Calculated properties

* Cs3Y(BO3)2 [P-3m1]: HSE06 theoretical least direct gap 4.35 eV, theoretical band gap with spin-orbit coupling 4.36 eV
* CdAl2Te3Se [P1]: r²SCAN+rVV10 theoretical least direct gap 2.20 eV, theoretical band gap with spin-orbit coupling 1.99 eV
* Tl3NpSb3Se8 [R-3m]: HSE06 theoretical least direct gap 0.52 eV
* Sr8Fe2Ru2O13 [C2/m]: HSE06 theoretical least direct gap 2.17 eV